Simulation summary

Formula  Case  Functional  Remark  N 1s core-level binding energy (CLBE, from the surface's pre-adsorption vacuum level, aligned to one measured peak) [eV]
amorphous SiO2 with a surface OH density of 4.1 nm⁻²  N atom (in a molecule with no bond to the surface; bonded to 2 C and Mo; one of 4 alike) of intact adsorbed Mo(NMe2)4, θ = 0.69 nm⁻²  PBEsol ΔSCF on r2SCAN+rVV10 geometries  its lab check passed, but had no case like this; one small patch, and a learned potential made the glass; the surface is metastable, as it has a lower form; at best metastable, as a reacted form is lower  403.81